{"compound": "AsIn3PSb (11-20)", "space_group": "No. 156", "system": "d_slab = 6.5 Å", "method": "PBEsol", "electron affinity [eV]": 4.55}
{"compound": "Al4AsP3 (11-20)", "space_group": "No. 160", "system": "d_slab = 3.9 Å", "method": "PBE", "electron affinity [eV]": 3.74}
{"compound": "boron nitride", "space_group": "No. 187", "system": "2D sheet, 5L", "method": "LDA", "electron affinity [eV]": 1.87, "expt.": "BN (cubic, F-43m): electron affinity -0.3 eV"}
{"compound": "rock-salt CsCl", "space_group": "Fm-3m", "system": "(001) surface, 3.4 Å film", "method": "PBEsol+D3(BJ)", "electron affinity [eV]": 1.14}
{"compound": "LaNaOSe (11-20)", "space_group": "No. 160", "system": "d_slab = 8.0 Å", "method": "r2SCAN", "electron affinity [eV]": 1.97}
{"compound": "zinc germanium nitride (11-20)", "space_group": "No. 156", "system": "d_slab = 7.9 Å", "method": "PBEsol", "electron affinity [eV]": 5.03}
{"compound": "Ge2SeTe", "space_group": "No. 26", "system": "2D sheet, 3L", "method": "rev-vdW-DF2", "remark": "doubtful", "electron affinity [eV]": 3.82}
{"compound": "GeSiO4", "space_group": "P21/c", "system": "(001) surface, 4.7 Å film", "method": "PBE0@PBE", "electron affinity [eV]": 2.96}